DFT results

Q: What does AM05 give for InGa2BSb4 (Pm) (remark: doubtful: the average over energy may be far from the value at the Fermi level itself, and can even change the other way)?
A: The density of states within about 0.2 eV of the Fermi energy is 0.058 states/eV per atom.

Task: estimate the r²SCAN result for Si3Te4 (R-3m) (on the lattice of Ge3Te4) (remark: doubtful).
Answer: density of states within about 0.2 eV of the Fermi energy 0.457 states/eV per atom

Q: What does r²SCAN give for ZrAl (P4/mmm)?
A: The density of states within about 0.2 eV of the Fermi energy is 0.682 states/eV per atom, the Fermi-surface average of vF is 5.280 10⁵ m/s, the direction-averaged ωp is 5.423 eV, the basal-plane Drude plasma energy ħω_p is 5.776 eV, the Drude plasma frequency for light polarized along c is 4.637 eV and the product of resistivity and electron mean free path, averaged over directions is 9.923 10⁻¹⁶ Ω m².

Q: What does GGA-PBEsol give for Zr2W3N5 (P-6m2)?
A: The density of states within about 0.2 eV of the Fermi energy is 0.297 states/eV per atom, the GH is 184.5 GPa, the polycrystalline Young's modulus (Hill) is 465.7 GPa, the C11 is 587.8 GPa, the C12 is 192.3 GPa and the C13 is 184.1 GPa.

Task: estimate the WC result for ReFePt (P3m1) (remark: not the ground state).
Answer: density of states within about 0.2 eV of the Fermi energy 1.115 states/eV per atom, Fermi-surface average of vF 3.459 10⁵ m/s, spin polarization near the Fermi level -1.98 % and maximum local spin moment 1.513 μB

Q: What does WC give for L12 Pt3Ag (Pm-3m) (+0.8% uniaxial strain along [001]) (remark: doubtful)?
A: The density of states within about 0.2 eV of the Fermi energy is 0.944 states/eV per atom.

Task: estimate the HSE06 result for TiGeSi (Fdd2).
Answer: density of states within about 0.2 eV of the Fermi energy 0.265 states/eV per atom

Q: What does MS2 give for Mg2RuPtCu4 (I4/mmm)?
A: The density of states within about 0.2 eV of the Fermi energy is 0.354 states/eV per atom, the spin polarization near the Fermi level is -5.36 % and the maximum local spin moment is 0.900 μB.

Task: estimate the HSE06 result for Ti2RhAl5 (Cmmm).
Answer: density of states within about 0.2 eV of the Fermi energy 0.454 states/eV per atom

Q: What does r²SCAN give for DyMn2GeSi (I4mm)?
A: The density of states within about 0.2 eV of the Fermi energy is 0.858 states/eV per atom, the spin polarization near the Fermi level is -61.83 % and the maximum local spin moment is 4.686 μB.

Task: estimate the r2SCAN+rVV10 result for Ta2CrMn2Co (C2/m).
Answer: density of states within about 0.2 eV of the Fermi energy 1.203 states/eV per atom

Q: What does GGA-PBEsol give for MgPtRhIn (F-43m)?
A: The density of states within about 0.2 eV of the Fermi energy is 0.537 states/eV per atom, the Fermi-surface average of vF is 4.706 10⁵ m/s, the direction-averaged ωp is 5.348 eV and the product of resistivity and electron mean free path, averaged over directions is 10.89 10⁻¹⁶ Ω m².